DFT results

The etch step (*Si)3Si(CH3) + HF(g) + H2O(g) → (*Si)2SiF(CH3) + *SiH + H2O(g) (HF breaking the Si-Si back bond, with H2O as the proton's relay) on Si(111) surface with each topmost Si atom capped by a single CH3 (1.15 nm² slab model) was studied in HSE06-D3(BJ)//r2SCAN+rVV10 (remark: not checked against measurements), where its rxn energy (sep. reactants → sep. products, best site found) equals 0.17 eV. Within RPBE//rev-vdW-DF2, the Pt(CH3)(CO)2* fragmentation step giving Pt(CH3)(CO)* + CO* on an Pt(111) slab (remark: this method puts whole depositions too far uphill; a ligand is bound by another atom than usual) is found to have a ΔE_rxn (species adsorbed separately) of -0.37 eV.